First-principles data

binary-encounter-Bethe (BEB) theory on G0W0 levels//ωB97X-D3(BJ) predicts that gaseous Zn(NHMe)2 (name: bis(methylamido)zinc) (remark: this method missed its lab check) has a peak total electron-impact ionization cross section of 14.4 Å².
binary-encounter-Bethe (BEB) theory on G0W0 levels//ωB97X-D3(BJ) gives gaseous SiMe(NH2) (name: amido(methyl)silicon) (remark: this method missed its lab check) a peak total electron-impact ionization cross section of 9.90 Å².